With rev-vdW-DF2, we obtain for TlSeS (#14) (pressurized to 3 GPa) (remark: doubtful: the cells may differ in a second way, such as a distortion that only some of them made, so their differences needn't come from the stated change) a volumetric change of -14.16 %. With r2SCAN+rVV10, we obtain for Ge3S2Te4 (#156) (pressurized to 2 GPa) a volumetric change of -5.883 %.